half-Heusler LiZnAs (F-43m), -1% uniaxial strain along [110] / SCAN+rVV10 / strain energy per atom: 0.668 meV per atom / uniaxial stress (tension positive): -1.358 GPa
Sc2SbAsO6 (R3m), +1.6% biaxial strain in the (10-10) plane, other dimensions held / DFT (PBEsol) / strain energy per atom: 4.199 meV per atom / mean in-plane stress σ∥ (positive = tensile): 2.815 GPa
GeSi2 (I41/amd), -1% uniaxial strain along [100] / PET-OMat-S (machine-learned potential) / strain energy per atom: 1.006 meV per atom / uniaxial stress (tension positive): -1.469 GPa
HfO2 (Pca21), +2% biaxial strain in the (100) plane / DFT (PBEsol) / strain energy per atom: 12.00 meV per atom / mean in-plane stress σ∥ (positive = tensile): 8.680 GPa
Zr3SiSe (Cmcm), +2.4% biaxial strain in the (001) plane, other dimensions held / MACE-MPA-0 (machine-learned potential) / strain energy per atom: 15.01 meV per atom / mean in-plane stress σ∥ (positive = tensile): 4.415 GPa
Pt2B (P63/mmc), +3.38% shear strain between [0001] and [11-20] / PET-OMat-S (machine-learned potential) / strain energy per atom: 0.662 meV per atom / shearing stress (τ): 0.452 GPa
Ba3CaTa2O9 (P-3m1), +4.5% shear strain between [1-100] and [11-20] / CHGNet 0.3.0 (machine-learned potential) / strain energy per atom: 5.079 meV per atom / shearing stress (τ): 2.377 GPa
tetragonal CeScSi (I4/mmm), -2% biaxial strain in the (001) plane / HSE06 hybrid DFT (remark: doubtful) / strain energy per atom: 10.46 meV per atom / mean in-plane stress σ∥ (positive = tensile): -3.421 GPa